DFT (r2SCAN) predicts that Ga2AlP2As (#69) has a near-Fermi-level density of states (DOS, window half-width ≈ 0.4 eV) of 0.412 states/eV per atom. MS-B86bl predicts that the (001) surface of K2NiF4-type K2CoF4 (I4/mmm) (19.6 Å film) has a near-Fermi-level density of states (DOS, window half-width ≈ 0.2 eV) of 0.568 states/eV per atom, a spin polarization P close to the Fermi level of -100 % and a largest single-site spin moment (m_max) of 2.734 Bohr magnetons. r2SCAN+D3(BJ)-ATM gives a neutral Cl interstitial in LiBaInCl6 (P312) (27-atom cell) a total spin moment per cell of 1 Bohr magnetons and a largest single-site spin moment (m_max) of 0.532 Bohr magnetons. r2SCAN+rVV10 gives chromium replacing manganese in KMnCO3F (#188) (1/6 substitution) (remark: not the ground state) a total spin moment per cell of 29 Bohr magnetons and a largest single-site spin moment (m_max) of 4.347 Bohr magnetons. vdW-DF-cx predicts that Co substituting for Pt in L12 TiPt3 (Pm-3m) (1 in 24) has a near-Fermi-level density of states (DOS, window half-width ≈ 0.4 eV) of 0.603 states/eV per atom. DFT (r2SCAN) gives Au3Ag2Sn2 (100) (#12) (9.9 Å thin film) (remark: doubtful) a near-Fermi-level density of states (DOS, window half-width ≈ 0.2 eV) of 0.340 states/eV per atom. DD-RSH-CAM predicts that tellurium replacing calcium in CaAl2O4 (#11) (1/4 substitution) has a calculated largest gap near EF of 5.063 eV and a calculated HOMO-LUMO energy gap ΔEHL of 5.063 eV. hybrid DFT (HSE06) gives IrSn4 (100) (#125) (9.5 Å thin film) a workfunction of 4.31 eV. DFT (r2SCAN) predicts that Co3Si3Ge (#8) (remark: doubtful: the cell and its end members may not have kept one structure) has an E_mix (ref. Co3Ge4 and Co3Si4, both C2/m) of -2.734 meV atom⁻¹. MACE-MPA-0 (machine-learned potential) predicts that copper replacing germanium (site 2 of 2) in alpha-Ge3N4 (1/12 substitution) has a ΔE_sub of 4.17 eV. DFT (r2SCAN) gives a slab model of the (100) surface of K2NaScF6 (~12 Å thick, outermost F replaced by Br) a calculated band-gap energy of 4.32 eV. r2SCAN+rVV10 gives Hf4NiAl (101) (#124) (6.1 Å thin film) a workfunction of 3.90 eV. GAM predicts that a neutral vacant germanium site (site 5 of 5) in Ge13Si (#146) (supercell size: 42 atoms, chemical potential limit: Si-rich) (remark: doubtful: it includes the strain energy of another functional's geometry) has a formation enthalpy of 2.31 eV. SevenNet-0+D3(BJ) (machine-learned potential) gives CaBi2S4 (#166) a K0 of 44 GPa. DFT-LDA predicts that LiAlSe2 (110) (#122) (10.3 Å thin film) has a VBM depth below vacuum of 6.27 eV. DFT (r2SCAN) predicts that magnesium replacing manganese in MnFeAs (#216) (1/8 substitution) (remark: doubtful) has a near-Fermi-level density of states (DOS, window half-width ≈ 0.4 eV) of 0.471 states/eV per atom, a spin polarization P close to the Fermi level of 88.33 %, a total spin moment per cell of 11.01 Bohr magnetons and a largest single-site spin moment (m_max) of 3.722 Bohr magnetons. DFT (r2SCAN) predicts that ThOsSi3 (100) (#107) (6.3 Å thin film) has a near-Fermi-level density of states (DOS, window half-width ≈ 0.2 eV) of 0.333 states/eV per atom. MACE-MPA-0 (machine-learned potential) gives Bi4S2SeTe3 (#44) a volume per atom of 30.9 Å³/atom. hybrid DFT (HSE06) predicts that a neutral Pd-on-Mg antisite in MgZrPd2 (P4/mmm) (32-atom cell, from the pure elements) (remark: doubtful: it includes the strain energy of another functional's geometry) has a formation enthalpy of 0.04 eV. hybrid DFT (HSE06) predicts that K3RbLi4Te4 (#107) has a conduction-band effective mass of 0.25 m_e. GLLB-SC predicts that TiSiC2 (#156) (remark: doubtful) has a conduction-band effective mass of 0.38 m_e. DFT (PBEsol) predicts that the (010) surface of CuAlSeTe (Cc) (8.2 Å film) has a surface energy of 0.42 J m-2. SG4 gives HfZrSe3 (R-3) (remark: doubtful: it includes the strain energy of another functional's geometry) an E_form of -1.33 eV/atom. DFT (PBEsol) predicts that TiPtAu (#107) has a near-Fermi-level density of states (DOS, window half-width ≈ 0.2 eV) of 0.472 states/eV per atom, a ⟨vF⟩ of 3.998 10⁵ m/s, a Hill-averaged shear modulus GH of 60.21 GPa, a modulus of elasticity (Hill average) of 164.3 GPa, an elastic stiffness constant C11 of 238.2 GPa and an elastic stiffness constant C12 of 213.0 GPa.